## MoSc₂O₆ in P321
r2SCAN+U results
mass density: 4.47 g/cm³